Simulation summary

formula, case, functional, remark, result
bare Cu(111), "dicarbonyl(cyclopentadienyl)(ethyl)ruthenium adsorbed on a full inhibitor layer of aniline (bound by aniline → C6H6N* + ½ H2; 5.4 per nm²), less one molecule per cell,, 1.48 nm² cell", transition-state theory on optB88-vdW//r2SCAN+rVV10, not checked against measurements; with estimated vibrations, "log10[k_des,mol (s⁻¹)] at 150 °C 10.3; log10[k_des,mol (s⁻¹)] at 250 °C 11.8; log10[k_des,mol (s⁻¹)] at 350 °C 12.8"
bare W(110) slab, "dimethylbis(methylcyclopentadienyl)hafnium adsorbed on a full inhibitor layer of acetylacetone (enol) (bound by Hacac → C5H7O2* + ½ H2; 2.7 per nm²), less one molecule per cell,, 1.48 nm² cell", rev-vdW-DF2//r2SCAN+rVV10, not checked against measurements, "molecular adsorption energy, E(surface + molecule) − E(surface) − E(molecule) -1.23 eV"
amorphous HfO2 with 6.7 OH per nm², "trimethylindium adsorbed on a full inhibitor layer of (dimethylamino)trimethylsilane (bound by SiMe3(NMe2) + H* → SiC3H9* + C2H7N; 2.5 per nm²), 1.19 nm² cell, gas at 10 Pa", transition-state theory on rev-vdW-DF2//r2SCAN+rVV10, not checked against measurements; one patch of a glass that a learned potential made; with estimated vibrations, "common logarithm of the fraction of sites occupied by the intact molecule at equilibrium at 250 °C, disregarding reactions -13.7"
bare TiN(100), "reaction MoCl5 → MoCl4* + Cl* at a full inhibitor layer of octylphosphonic acid (bound by OctPO3H2 → PC8H18O3* + ½ H2; 5.0 per nm²), less one molecule per cell,, 1.78 nm² cell, gas at 10 Pa", transition-state theory on r2SCAN+rVV10, "not checked against measurements; a product has no bond to the surface, and might desorb; an unconfirmed saddle; each molecule is taken to wait as the bound ion; the adsorbed precursor is ionized, so this holds only at about one per cell; the product can fall back, so it assumes a further step that takes 1 s; with estimated vibrations", "log10 of the net rate per site in s⁻¹ at 250 °C, ignoring competing reactions 3.1; log10 of the net rate per site in s⁻¹ at 400 °C, ignoring competing reactions 0.0; log10 of the net rate per site in s⁻¹ at 550 °C, ignoring competing reactions -2.7"
Ru(0001) + (2×2)-O_hcp at θ = 1/4, "reaction MoO2Cl2 → MoO2Cl* + Cl* at a full inhibitor layer of aniline (bound by aniline → C6H6N* + ½ H2; 4.0 per nm²), 1.76 nm² cell", optB88-vdW//r2SCAN+rVV10, "not checked against measurements; from a constrained structure, not a true saddle; the inhibitors move aside, over an unknown barrier; the top may be a constrained point on the way into the layer", saddle-point energy relative to the isolated reactants 0.62 eV; barrier height measured from the adsorbed state 1.39 eV
"amorphous SiO2 with 4.1 OH per nm², carrying the product of O-H* + Ru(EtCp)(NC4H4) → O-Ru(EtCp)* + pyrrole", "reaction Ru(EtCp)* + H2 → RuH* + EtCpH, 1.45 nm² cell", optB88-vdW//r2SCAN+rVV10, "not checked against measurements; from a constrained structure, not a true saddle; one patch of a glass that a learned potential made; the precursor's own reaction is doubtful; the reference surface relaxed to a lower form; the slab has a lower form", saddle-point energy relative to the isolated reactants 0.76 eV
hydroxylated wz-ZnO(0001) slab with a bridging OH surface density of 5.6 nm⁻², "reaction HfCl4 → HfCl3* + Cl* at a full inhibitor layer of butanethiol (bound by BuSH + OH* → C4H9S* + H2O; 5.5 per nm²), 1.44 nm² cell", optB88-vdW//r2SCAN+rVV10, not checked against measurements; a higher saddle may lie on the way; an unconfirmed saddle; other bonds change too; the polar slab has an unscreened field, saddle-point energy relative to the isolated reactants 2.09 eV; barrier height measured from the adsorbed state 2.54 eV
"Mo(110), with half a layer of O in threefold hollows (2×1)", "reaction Ru(tmm)(CO)3 → RuC6H6O2* + CO* (Ru(tmm)(CO)3 = tricarbonyl(trimethylenemethane)ruthenium), 1.12 nm² cell", r2SCAN+rVV10, this method missed its lab check on barriers, saddle-point energy relative to the isolated reactants -0.46 eV